{"formula": "PtPdCuSn", "sg": "I-4m2", "xc": "DFT-r2SCAN", "lattice constant a [Å]": 4.066, "lattice parameter c [Å]": 7.460}
{"formula": "gamma-TiAl", "sg": "P4/mmm", "case": "Ru substituting for Ti, 1 in 16", "xc": "PET-OMat-S (machine-learned potential)", "ΔE_sub [eV]": 0.10}
{"formula": "ZrTi7C4", "sg": "Pm", "case": "neutral Ti vacancy (site 3 of 5), 36-atom cell", "xc": "DFT-PBEsol", "mean density of states in a window of roughly ±0.4 eV centred on EF [states/eV per atom]": 0.651}
{"formula": "RhPt₂Cu₂Ni₃", "sg": "C2/m", "xc": "DFT-HSE06", "mean density of states in a window of roughly ±0.4 eV centred on EF [states/eV per atom]": 0.703}
{"formula": "KGeVCl₆", "sg": "P312", "case": "neutral native potassium interstitial, 27-atom cell", "xc": "DFT-PBEsol", "total magnetization of the cell [Bohr magnetons]": 7, "largest local magnetic moment (spin contribution) [Bohr magnetons]": 2.053}
{"formula": "Na2CdSnCl6", "sg": "R3", "case": "S substituting for Cl (site 1 of 2), 1 in 24", "xc": "DFT-r2SCAN", "ΔE_sub [eV]": 2.25}
{"formula": "Sr₂Pt₄Ga₃Sn", "sg": "P-4m2", "case": "lead-on-tin substitution, 1 in 4", "xc": "r2SCAN+SOC", "ΔE_sub [eV]": 0.82}
{"formula": "NiZnAs", "sg": "P4/nmm", "case": "neutral zinc-on-nickel antisite defect, 24-atom cell", "xc": "DFT (LDA)", "mean density of states in a window of roughly ±0.4 eV centred on EF [states/eV per atom]": 0.380}